Computed values

LDA gives a nanosheet of PbO (remark: doubtful: the cell isn't fully relaxed) an electron affinity (EA) of 2.3 eV. r2SCAN gives a nanosheet of Sb2Se2Te (+1.5% uniaxial strain in its plane, at right angles to a shortest lattice vector) an electron affinity (EA) of 4.8 eV.